Computed values

We ran rev-vdW-DF2 on the reaction CHCHCO* → CHCHC* + O* on Ir(100) and found that its TS C···O distance (bond cleavage) is 2.00 Å, its modulus of the imaginary harmonic frequency of the transition structure on a rigid slab is 346 cm-1, its net atomic Bader charges summed over the adsorbate in the transition state is -1.00 e and its ZPE correction to E$_{a}$,fwd is -0.04 eV.

When HCO(ads) → CH(ads) + O(ads) on Al/Cu-terminated θ-CuAl$_{2}$(101) is calculated with rev-vdW-DF2, the TS C···O distance (bond cleavage) is 1.88 Å, the modulus of the imaginary harmonic frequency of the transition structure on a rigid slab is 373 cm-1, the net atomic Bader charges summed over the adsorbate in the transition state is -2.55 e and the ZPE correction to E$_{a}$,fwd is -0.06 eV.

When cleavage of CO$_{2}$* into CO* and O* on CoAl(110) with Al/Co termination and 6.6 preadsorbed CO per nm² (0.91 nm² cell) is calculated with rev-vdW-DF2 (remark: the layer rearranges into a higher form than its reference, and a lower one may exist), the TS C···O distance (bond cleavage) is 1.68 Å, the modulus of the imaginary harmonic frequency of the transition structure on a rigid slab is 349 cm-1, the net atomic Bader charges summed over the adsorbate in the transition state is -1.28 e and the ZPE correction to E$_{a}$,fwd is -0.03 eV.

We ran rev-vdW-DF2 on CH$_{3}$OH* dissociation into CH$_{3}$* and OH* on O-precovered Mo(110) (10.7 O/nm²) (1.12 nm² cell) (remark: the layer has a lower arrangement that the search missed) and found that its TS C···O distance (bond cleavage) is 2.27 Å, its modulus of the imaginary harmonic frequency of the transition structure on a rigid slab is 264 cm-1, its net atomic Bader charges summed over the adsorbate in the transition state is -0.28 e and its ZPE correction to E$_{a}$,fwd is -0.17 eV.